Computed values

## layered hexagonal AlN alloyed with Ca and Zr (8.33% and 8.33% of the cation sublattice, respectively), flat layers imposed, pinned to the wurtzite polymorph's (0001) surface mesh, biaxial in-plane strain of 0%, cation disorder from a single Al40Ca4Zr4N48 SQS
HSE06 on r2SCAN+rVV10 geometries results
remark: not checked against measurements
valence band offset (this phase's VBM minus the wurtzite film's, aligned on the anions): 0.85 eV
energy of the lowest unoccupied state measured from the wurtzite film's, with the anions as the common reference: 0.04 eV

## layered hexagonal GaN alloyed with Mg and Zr (8.33% and 8.33% of the cation sublattice, respectively), flat layers imposed, pinned to the wurtzite polymorph's (0001) surface mesh, biaxial in-plane strain of -2%, cation disorder from a single Ga40Mg4Zr4N48 SQS
HSE06 on r2SCAN+rVV10 geometries results
remark: not checked against measurements
valence band offset (this phase's VBM minus the wurtzite film's, aligned on the anions): 0.20 eV
energy of the lowest unoccupied state measured from the wurtzite film's, with the anions as the common reference: 0.06 eV

## GaN:Lu (33.3 cat%), layered hexagonal structure with the layers fixed flat, pinned to the wurtzite polymorph's (0001) surface mesh, biaxial in-plane strain of +1%, cation disorder from a single Ga32Lu16N48 SQS
HSE06 on r2SCAN+rVV10 geometries results
remark: not checked against measurements
valence band offset (this phase's VBM minus the wurtzite film's, aligned on the anions): 0.72 eV
energy of the lowest unoccupied state measured from the wurtzite film's, with the anions as the common reference: 0.23 eV

## layered hexagonal AlN alloyed with Zn and Ti (16.7% and 16.7% of the cation sublattice, respectively), flat layers imposed, pinned to the wurtzite polymorph's (0001) surface mesh, biaxial in-plane strain of -2%, cation disorder from a single Al32Zn8Ti8N48 SQS
HSE06 on r2SCAN+rVV10 geometries results
remark: not checked against measurements
valence band offset (this phase's VBM minus the wurtzite film's, aligned on the anions): 0.48 eV
energy of the lowest unoccupied state measured from the wurtzite film's, with the anions as the common reference: -0.07 eV